First-principles data

crystal, symmetry, system, functional, remark, result
MgNbPt2, P4/mmm, "(110) surface, 10.1 Å film", PBEsol, -, surface energy γ 2.17 J/m^2
Ga9SrZn3, P-1, "neutral gallium vacancy (12-fold site), 26-site supercell", PBEsol, doubtful: a label or description may not fit the structure that was computed, "near-Fermi-level density of states (DOS, window half-width ≈ 0.4 eV) 0.369 states/eV per atom"
Co3Ge3Ti2W(0 1 0) surface, Amm2, 5.2 Å thick, HSEsol, -, computed bandgap 0.00 eV
FeGaAl, I4mm, -, LDA, doubtful: it includes the strain energy of another functional's geometry, ΔE_f -0.34 eV atom⁻¹
Cl6K3Ti, R-3, -, LDA, -, maximum site-projected spin moment 0.767 μ_B
MgCd4SeTe4, Cm, -, PBEsol, -, S-wave velocity of the polycrystalline material 1.593 km s⁻¹; Debye temperature derived from elastic moduli 166.8 K
AlCuPt2, Pmmm, "substitutional zinc on the copper site, 1 in every 8 substituted", HISS, -, "near-Fermi-level density of states (DOS, window half-width ≈ 0.4 eV) 0.170 states/eV per atom"
Al2CoCu2PtZr2, P-4m2, -, optB86b-vdW, -, "near-Fermi-level density of states (DOS, window half-width ≈ 0.4 eV) 0.599 states/eV per atom"
Sn3Te, P4/mmm, -, HSE06, -, "near-Fermi-level density of states (DOS, window half-width ≈ 0.2 eV) 0.361 states/eV per atom"
MgAu8Ga2, P-1, "neutral Au vacancy (site 1 of 4), 33-atom cell", PBEsol, -, "near-Fermi-level density of states (DOS, window half-width ≈ 0.4 eV) 0.262 states/eV per atom"
SrYO, P-1, "neutral O vacancy (site 1 of 2), 36-atom cell", PBEsol, -, "near-Fermi-level density of states (DOS, window half-width ≈ 0.4 eV) 0.831 states/eV per atom"
Co19Fe2Pd9, P-62m, intermediate pair, PBEsol, -, "near-Fermi-level density of states (DOS, window half-width ≈ 0.4 eV) 0.981 states/eV per atom; spin polarization around the Fermi energy -59.44 %; net magnetic moment of the simulation cell (spin only) 40.65 μ_B; maximum site-projected spin moment 2.930 μ_B; pairwise interaction energy ΔE_int (positive = repulsive) 0.013 eV"